Computed values

When InScAl2O6 in P21/c is calculated with PBE, the minimum nearest-neighbour distance is 1.777 angstrom.
When Cd1 O2 Pb1 in P21/m is calculated with PBEsol, the minimum nearest-neighbour distance is 2.169 angstrom.
We ran PBEsol on Ge3 Si1 Ti2 in C2 and found that its minimum nearest-neighbour distance is 2.587 angstrom.
We ran PBE on Ta2 Ti1 W3 in P2/m and found that its minimum nearest-neighbour distance is 2.735 angstrom.
When manganese(II) molybdate in P2/c is calculated with LDA (remark: not the ground state), the minimum nearest-neighbour distance is 1.844 angstrom.
We ran PBEsol on Ga3 In1 N4 in Cm and found that its minimum nearest-neighbour distance is 1.921 angstrom.
We ran PBE on Co2 Fe2 Mn1 in C2/m and found that its minimum nearest-neighbour distance is 2.450 angstrom.
We ran PBEsol on Bi2 Sb2 Se1 Te5 in Cm and found that its minimum nearest-neighbour distance is 2.843 angstrom.
When the (1 1 0) surface of O4 Si1 Sn1 in C2221 (slab thickness = 5.1 Å) is calculated with PBEsol (remark: doubtful), the minimum nearest-neighbour distance is 1.613 angstrom.
We ran PBE on Al1 Ga1 N2 in Cm and found that its minimum nearest-neighbour distance is 1.897 angstrom.
We ran PBEsol on Hf1 N6 Zr5 in C2/m and found that its minimum nearest-neighbour distance is 2.237 angstrom.
We ran PBEsol on Ge1 Pt2 Si1 in P21/m and found that its minimum nearest-neighbour distance is 2.406 angstrom.
We ran PBEsol on monoclinic cobalt diarsenide and found that its minimum nearest-neighbour distance is 2.293 angstrom.
When Ge1 O4 Si1 in P21 is calculated with r²SCAN, the minimum nearest-neighbour distance is 1.602 angstrom.
When Ag1 Cu2 Ni1 in P21/m is calculated with PBEsol, the minimum nearest-neighbour distance is 2.460 angstrom.
We ran PBEsol on Bi1 Sb3 Te6 in Cm and found that its minimum nearest-neighbour distance is 2.868 angstrom.